First-principles data

| Crystal | Symmetry | Method | Heat of formation [eV per atom] | measured |
|---|---|---|---|---|
| α-Cd3P2 | #137 | OFR2 | -0.1 | formation enthalpy = -27.4 kcal/mol (298 K) |